Simulation summary

compound & space group & theory & result \\
\hline
Co1 F4 Fr1 & P$\bar{1}$ & r2SCAN+U & average volume per atom 18.6 A^3/atom \\
Li1 N1 Pa1 Se1 & R$\bar{3}$m & DFT-r2SCAN & average Li Bader charge 0.87 e; average Pa Bader charge 2.27 e; average N Bader charge -1.66 e; average Se Bader charge -1.48 e \\